DFT results

Task: estimate the HSE06-D3(BJ)//r²SCAN+rVV10 with a CCSD(T) cluster correction result for the etch step (*O)2SiF2 + H(g) → (*O)SiF2• + *OH (H• breaking the Si-O back bond, from the O side; once the site has reacted with 1 HF) on SiO2 (amorphous, OH surface density 4.1/nm²) (before its 1.61 Å bond breaks, one Si at the site has bonded neighbors F at 1.57, 1.58 Å and O at 1.60, 1.61 Å, simulation cell area 1.45 nm²) (remark: this method missed its lab check on barriers; a lower path may exist; one patch of a glass that a learned potential made; one site of one small amorphous model; semilocal DFT tends to lower or remove radicals' barriers; the surface is metastable, as it has a lower form).
Answer: Ea (from the adsorbed state) 1.77 eV, ETS (relative to separated reactants) 1.76 eV, energy barrier for the reverse reaction 1.13 eV and Ea,overall (largest value of later-state energy minus earlier-state energy) 1.77 eV

Task: estimate the ωB97M-V//r²SCAN+rVV10 result for the reaction Si-H* + AlCl3 → Si-AlCl2* + HCl (ligand exchange on a hydrogen-ended surface) on H-terminated Si(100)-(2×1) with one H per dimer atom (lateral cell area of 1.18 nm²) (remark: not checked against measurements).
Answer: Ea from the adsorbed state 1.73 eV, TS energy vs. separated reactants 0.96 eV, Eb,rev referenced to the adsorbed products 0.49 eV and maximum uphill energy along the full pathway through desorption, from any state to any later one 1.74 eV